Calculated properties

double perovskite Sr2CrTaO6, antiferromagnetic order between adjacent (111) planes
functional: PBEsol
volume: 12.1 Å³/atom